Computed values

Crystal & Space group & Case & experimental value & Functional & Remark & Result \\
\hline
Ta₃Si₃C₄Ge₂ & P3m1 & P = 20 GPa & - & LAK & - & density of states within about 0.4 eV of the Fermi level 0.323 states/eV per atom \\
NbZrO₄ & P2₁/m & - & - & GGA-PBEsol & doubtful & density of states within about 0.4 eV of the Fermi level 0.541 states/eV per atom \\
Sn₆Re₆Lu & P6/mmm & - & - & r2SCAN meta-GGA & - & density of states within about 0.4 eV of the Fermi level 0.737 states/eV per atom \\
Sn2WReS8 & Pmm2 & - & - & DFT-LDA & doubtful: the cells may differ in a second way, such as a distortion that only some of them made, so their differences needn't come from the stated change & density of states within about 0.4 eV of the Fermi level 0.347 states/eV per atom \\
VSe2 & P-3m1 & +6.75% shear strain between [11-20] and [1-100] & - & r2SCAN meta-GGA & - & density of states within about 0.4 eV of the Fermi level 0.468 states/eV per atom; largest spin moment on one atom 1.259 μB \\
Ti3V3Al2C4 & P3m1 & - & - & GGA-PBE & - & density of states within about 0.4 eV of the Fermi level 0.443 states/eV per atom \\
C₅Si₇ & P3m1 & under +1.8% shear between [11̄00] and [0001] & - & GGA-PBEsol & - & density of states within about 0.4 eV of the Fermi level 0.181 states/eV per atom; energy relative to the unstrained cell 1.072 meV/atom; shear stress 1.627 GPa \\
Al₆La & P4/nbm & - & - & GGA-PBEsol & - & density of states within about 0.4 eV of the Fermi level 0.308 states/eV per atom \\
AuCoSe₄ & P2₁/c & - & - & GGA-PBE & - & density of states within about 0.4 eV of the Fermi level 0.537 states/eV per atom \\
Ga₃In₃Sb₂As₄ & Pm & - & - & GGA-PBEsol & doubtful & density of states within about 0.4 eV of the Fermi level 0.051 states/eV per atom \\
FeMnAs & P4/nmm & +1.5% biaxial strain parallel to (001) & unstrained FeMnAs (P4/nmm): ordered moment = 3.6 μB (for Mn, neutron diffraction) & GGA-PBEsol & - & density of states within about 0.4 eV of the Fermi level 0.735 states/eV per atom; largest spin moment on one atom 3.054 μB; energy relative to the unstrained cell 4.631 meV/atom; mean in-plane stress, positive in tension 3.213 GPa \\
AlAgMn₂ & P4/mmm & FM & - & r2SCAN meta-GGA & - & density of states within about 0.4 eV of the Fermi level 0.618 states/eV per atom; spin polarisation near the Fermi level -51.23 %; largest spin moment on one atom 3.270 μB \\
Na₅In₃O₄ & Cmmm & - & - & r2SCAN meta-GGA & - & density of states within about 0.4 eV of the Fermi level 0.259 states/eV per atom \\
NbMoW₂Se₈ & P3m1 & P = 4 GPa & - & PBE+D3(BJ) & - & density of states within about 0.4 eV of the Fermi level 0.215 states/eV per atom \\
SnAlCuMn & P4mm & +3.6% biaxial strain parallel to (001) & - & GGA-PBE & - & density of states within about 0.4 eV of the Fermi level 0.641 states/eV per atom; largest spin moment on one atom 2.468 μB \\
TiWHf₂O₈ & Cmmm & - & - & DFT-LDA & doubtful & density of states within about 0.4 eV of the Fermi level 0.511 states/eV per atom \\